Simulation summary

scandium sesquiselenide (#164), ultrathin sheet, 3-layer stack / r2SCAN+D3(BJ) / cleavage energy Ecl: 0.30 J/m2